First-principles data

When the splitting of InCl2(OH)⁺ in vacuum into neutral InCl2 and the OH cation is calculated with ωB97M-V//ωB97X-D3(BJ) (remark: not checked against measurements), the E_diss at 0 K is 5.84 eV.
When the gas-phase dissociation LaCl3(C2H4)⁺ → LaCl3 + C2H4⁺ is calculated with ωB97M-V//ωB97X-D3(BJ) (remark: not checked against measurements), the E_diss at 0 K is 1.34 eV.
We ran ωB97M-V//ωB97X-D3(BJ) on the gas-phase dissociation iPrOH⁺ → CH3CHOH + CH3⁺ (parent molecule: isopropanol) (remark: not checked against measurements) and found that its E_diss at 0 K is 3.55 eV.
When the gas-phase dissociation MoO2(NMe2)⁺ → MoO2⁺ + NMe2 is calculated with ωB97M-V//ωB97X-D3(BJ) (remark: not checked against measurements), the E_diss at 0 K is 4.36 eV.
We ran ωB97M-V//ωB97X-D3(BJ) on the gas-phase dissociation Mg(OH)(OMe)⁻ → Mg(OH) + OCH3⁻ (remark: not checked against measurements) and found that its E_diss at 0 K is 2.83 eV.
When the gas-phase dissociation GeCl2(OiPr)⁻ → GeCl2 + OiPr⁻ is calculated with ωB97M-V//ωB97X-D3(BJ) (remark: not checked against measurements), the E_diss at 0 K is 3.57 eV.
We ran ωB97M-V//ωB97X-D3(BJ) on the gas-phase dissociation CCl2BrI⁻ → CCl2I + Br⁻ (remark: not checked against measurements) and found that its E_diss at 0 K is 0.70 eV.
When the dissociation of rearranged RuH2(CO)⁺ into RuH(CO) and H⁺ in the gas phase is calculated with ωB97M-V//ωB97X-D3(BJ) (remark: not checked against measurements; a ground state's spin is unsure), the E_diss at 0 K is 8.36 eV.
We ran ωB97M-V//ωB97X-D3(BJ) on gas-phase fragmentation of the GaCl2I⁻ anion to Cl⁻ and neutral GaClI (remark: not checked against measurements) and found that its E_diss at 0 K is 2.45 eV.
When the gas-phase dissociation acnac⁺ (rearranged) → CH3C(O)CHC(CH3)NCH2 + H⁺ (parent molecule: the neutral radical of the 4-methylamino-3-penten-2-onato ligand) is calculated with ωB97M-V//ωB97X-D3(BJ) (remark: not checked against measurements), the E_diss at 0 K is 9.38 eV.
When the gas-phase dissociation GeCpMe3⁺ → GeMe3 + Cp⁺ is calculated with ωB97M-V//ωB97X-D3(BJ) (remark: not checked against measurements), the E_diss at 0 K is 3.46 eV.
When gas-phase fragmentation of the SiHBr3⁻ anion to Br⁻ and neutral SiHBr2 is calculated with ωB97M-V//ωB97X-D3(BJ) (remark: not checked against measurements), the E_diss at 0 K is 1.54 eV.
When the splitting of Ti(SH)2⁺ in vacuum into neutral Ti(SH) and the SH cation is calculated with ωB97M-V//ωB97X-D3(BJ) (remark: not checked against measurements), the E_diss at 0 K is 6.57 eV.
When the gas-phase dissociation GaH2(OiPr)⁺ → GaH2⁺ + OiPr is calculated with ωB97M-V//ωB97X-D3(BJ) (remark: not checked against measurements), the E_diss at 0 K is 1.91 eV.
We ran ωB97M-V//ωB97X-D3(BJ) on the gas-phase dissociation SH(NEt2)⁻ (in loosely held pieces) → SH⁻ + NEt2 (remark: not checked against measurements) and found that its E_diss at 0 K is 0.43 eV.
When the gas-phase dissociation tBuF⁺ → tBu⁺ + F (parent molecule: tert-butyl fluoride) is calculated with ωB97M-V//ωB97X-D3(BJ) (remark: not checked against measurements), the E_diss at 0 K is 1.21 eV.